HSE06 on r2SCAN geometries gives an O atom (bonded to 3 Ga; 3.83 Å from the defect) at an O vacancy holding one H (charge +1; as H on metal; the missing O was bonded to 3 Ga; nearest metals Ga at 2.0 Å, Ga at 2.0 Å, Ga at 2.2 Å, Ga at 3.1 Å and Ga at 3.3 Å) in amorphous Ga2O3 (remark: such values missed their lab check; a learned potential made the glass) a quadrupole coupling C_Q of ¹⁷O of 6.07 MHz.

ωB97M-V/SMD//B3LYP-D4 predicts that aqueous-phase Ge–O bond scission by HF + H3O⁺ in the SiGe model cluster GeH(SiH3)2-OH (extra explicit H2O: 3, etchant: 1 mol/L, preassociated, mechanism: associative) (remark: this method missed its lab check) has a Gibbs energy of the first transition state relative to the separated reactants (Ge-F forms and H transfer, 25 °C) of 7.0 kJ/mol, a Gibbs energy of the intermediate relative to the separated reactants (adduct, 25 °C) of 1.8 kJ/mol and a Gibbs energy of the product complex relative to the separated reactants (25 °C) of 2.5 kJ/mol.

HSE06 at r2SCAN's lattice predicts that Ti at the Si position adjacent to a N interstitial in 4H-CSi (space group P6_3mc) (4H polytype, charge state 0, point group Cs) has a bond length N-C (at the defect) of 1.337 Å.

ωB97M-V/SMD//B3LYP-D4 gives the first transition state in the aqueous cleavage of the Si-O bond of Si(CH3)2(OH)-OH (a cluster model of a low-k organosilicate) by OH⁻ (3 further explicit waters, etchant at 1 mol/L, associative path; at this point: Si-O forms) a Si-O Wiberg bond order (bond to the leaving group) of 0.72, an intrinsic atomic orbital charge on the central Si of 1.69 e, an intrinsic atomic orbital charge on the leaving O of -0.92 e and a Si-O Wiberg bond order (forming bond) of 0.19.